r2SCAN+rVV10 run on H-terminated Si(110) (one H per surface Si atom), etch step (*Si)(*SiH)2SiH + F2(g) → (*Si)(*SiH)2SiF + HF(g) (F2 replacing H), periodic slab with a lateral area of 1.25 nm² (remark: its k-points omit Γ, so the gap may be too wide) finished: highest occupied level of the slab (before the step, relative to vacuum) = -5.31 eV, lowest unoccupied level of the slab (before the step, relative to vacuum) = -3.23 eV, highest occupied level of the slab (after the step, with any gaseous product gone, relative to vacuum) = -5.45 eV, lowest unoccupied level of the slab (after the step, with any gaseous product gone, relative to vacuum) = -3.37 eV
r2SCAN+rVV10 run on (101) surface of α-cristobalite SiO2 with 4.9 Q³ silanols per nm², reaction In-O-H* + AlMe3 → In-O-AlMe2* + CH4 (next cycle's ligand exchange; following O-H* + InMe3 → O-InMe2* + CH4 and then O-InMe2* + H2O → O-InMe(OH)* + CH4 and then O-InMe(OH)* + H2O → O-In(OH)2* + CH4; the grafted In is bonded to one O and one OH of the surface), periodic cell with a 1.63 nm² cross section (remark: the starting surface has a lower form) finished: highest occupied level of the slab (before the step, relative to vacuum) = -7.62 eV, lowest unoccupied level of the slab (before the step, relative to vacuum) = -2.60 eV, highest occupied level of the slab (after the step, with any gaseous product gone, relative to vacuum) = -6.08 eV, lowest unoccupied level of the slab (after the step, with any gaseous product gone, relative to vacuum) = -2.69 eV
r2SCAN+rVV10 run on a-Si3N4 with 4.3 NH2/nm² and 4.3 NH/nm², etch step (*N)3Si(OH) + H2O(g) + H2O(g) → (*N)2Si(OH)2 + *NH + H2O(g) (H2O breaking the Si-N back bond, with a second H2O as the proton's relay), central Si with r(Si–O) = 1.65 Å and r(Si–N) = 1.73, 1.78, 1.79 Å before reaction, scissile bond 1.78 Å, A_cell = 1.16 nm² (remark: its edge-sharing tetrahedra may be unusually reactive; one patch of a glass that a learned potential made; one site of one small amorphous model; the surface is metastable, as it has a lower form) finished: highest occupied level of the slab (after the step, with any gaseous product gone, relative to vacuum) = -5.13 eV, lowest unoccupied level of the slab (after the step, with any gaseous product gone, relative to vacuum) = -1.25 eV, change in the cell's outward dipole (after the step, with any gaseous product gone, from the surface before the step) = -0.38 e Å